With HISS, we obtain for a monoclinic AgPdSr$_{2}$(010) slab [P2$_{1}$/m] (4.6-Å-thick slab) a work function of 2.78 eV.

Calculations on a tetragonal AgAuZr$_{2}$(110) slab [P4/mmm] (8.6-Å-thick slab) with r²SCAN+SOC yield a work function of 3.69 eV.